Simulation summary

According to r²SCAN ΔSCF on r²SCAN+rVV10 geometries, a Ta atom (bonded to 5 N) of intact adsorbed Ta(NMe2)5 on F-terminated m-HfO₂(1̄11) (18.3 F nm⁻²) (adsorbed at a surface density of 0.76 × 10¹⁴ per cm²) (remark: not checked against measurements; the surface is metastable, as it has a lower form; a bond of the surface opens; less sure for a transition metal in a compound) has a Ta 4f7/2 core-level shift vs. Ta bonded to 5 N in gas-phase pentakis(dimethylamido)tantalum of 3.48 eV, an initial-state part of the Ta 4f7/2 shift (relative to Ta bonded to 5 N in gaseous Ta(NMe2)5) of 4.14 eV and a final-state (screening) part of the Ta 4f7/2 shift (relative to Ta bonded to 5 N in gaseous Ta(NMe2)5) of -0.66 eV. At the r²SCAN ΔSCF on r²SCAN+rVV10 geometries level, a surface Ta atom (bonded to 5 N, and to N of the adsorbate; 0.5 Å below the adsorbate-free surface's top heavy atom; one of 3 alike) beside intact adsorbed Hf(NMe2)4 on TaN(100) (cubic, clean, distorted) (adsorbed at a surface density of 0.65 × 10¹⁴ per cm²) (remark: its lab check passed, but had no case like this; the thin slab distorts; the surface is metastable, as it has a lower form; the slab is probably too thin, so it may be 0.4 eV off) shows a tantalum 4f7/2 core-electron binding energy shift (ΔCEBE) from the same level in the substrate of -0.10 eV, an initial-state term of ΔEB(Ta 4f7/2) relative to the substrate line of -0.18 eV and a final-state component of the Ta 4f7/2 CLS (referenced to the substrate line) of 0.08 eV.